Computed values

rhombohedral Mg4Pt2PdZn (R-3m) by HISS => volume 16.0 Å³/atom
tetragonal TaTcIrAl (P42/mmc) by r²SCAN => volume 14.9 Å³/atom
orthorhombic SrCd2YTe4 (Imma), Imma ordering, 62% unlike pairs by HSE06 => DOS within ~0.4 eV of EF 0.374 states/eV per atom
trigonal B2Al2NP3 (P3m1) by LAK => calculated VBM–CBM gap 0.44 eV
Nb2Se (P4/nmm) by rVV10 => min. optical phonon freq. at Γ (imag. as negative) 51.06 cm^-1
H2AlCl5 (P1) by r2SCAN+D3(BJ) => formation energy from the elements -1.18 eV atom⁻¹
rhombohedral Cu3VS3Te (R3m) by r²SCAN => me* 1.69 mₑ
trigonal Ir7Ge2Si2 (P3m1), with the lattice vectors of Ni7Ge2Si2 by r²SCAN => DOS within ~0.4 eV of EF 0.384 states/eV per atom
rhombohedral CsIO3 (R3m), -2.4% isotropic strain within the (0001) plane by PBEsol+D3(BJ) => hole effective mass mh* harmonically averaged over directions 0.542 mₑ, strain energy 5.771 meV per atom, mean in-plane stress σ∥ (positive = tensile) -1.993 GPa
tetragonal ScAg5As (P4/mmm) by r2SCAN+rVV10 => volume 18.9 Å³/atom
ScHfN (P-6m2), at 10 GPa by PET-OMat-S (machine-learned potential) => volume 14.6 Å³/atom
orthorhombic Hg4ZnSe4Te (Imm2) by GGA-PBEsol => volume 28.7 Å³/atom